Calculated properties

Compound; Method; Remark; Rate per path of hopping in the easiest direction (25 °C) [s⁻¹]; Rate per path of hopping in the easiest direction (100 °C) [s⁻¹]; Rate per path of hopping in the easiest direction (250 °C) [s⁻¹]; Rate per path of hopping in the easiest direction (400 °C) [s⁻¹]
isolated Co adatom on Ta(110) whose top layer contains Pd at a fraction of 1/4; transition-state theory on r2SCAN+rVV10; "not checked against measurements; functionals disagree on its spin; the added element's arrangement is assumed"; 5.4; 1300; 660000; 2.1e+07